formula  symmetry  system  method  remark  net spin moment of the cell [μB]  largest spin moment on one atom [μB]
Ba₂SrRuO₆  No. 148  nitrogen substituting for oxygen, 1 of 24 replaced  HISS  not the ground state  7  1.303
LaSeCl  Pnma  neutral La vacancy, 24-atom cell  r²SCAN  -  1  0.206